Simulation summary

rhombohedral K4ZnSb2(10-10) surface in R-3m, 8.6 Å film; HSE06; calculated VBM–CBM gap: 0.9 eV
tetragonal SrIrSi in P4/nmm; HSEsol; calculated VBM–CBM gap: 0.0 eV
orthorhombic Ag2In2GaSn3 in C222; PBEsol; calculated VBM–CBM gap: 0.0 eV
rhombohedral La4Zn3Ga(11-20) surface in R-3m, 5.2 Å film; HISS; calculated VBM–CBM gap: 0.0 eV
monoclinic Mg4Zr4Pd3Pt5 in Cm; HSE06; calculated VBM–CBM gap: 0.0 eV
orthorhombic IrAl3(0 0 1) surface in Cmcm, 12.7 Å film; HSE06; calculated VBM–CBM gap: 0.0 eV
Ba2PdGa2, (001) film, about 11 Å thick (on the ordered crystal's own axes); HSE06; calculated VBM–CBM gap: 0.0 eV
tetragonal Ba2TeH2 in I4/mmm; r2SCAN; calculated VBM–CBM gap: 2.0 eV
Y4AuCu2Zn in R-3m, (10-10) surface, 5.7 Å film; HSE06; calculated VBM–CBM gap: 0.0 eV
monoclinic Ba2SiSeS4 in Cm; r2SCAN50; calculated VBM–CBM gap: 4.5 eV
tetragonal BaLaFeO4(1 0 0) surface in I4mm, 5.6 Å film; HSE06; calculated VBM–CBM gap: 1.9 eV
monoclinic MoRu6(1 0 0) surface in C2/m, 8.4 Å film; optB86b-vdW; calculated VBM–CBM gap: 0.0 eV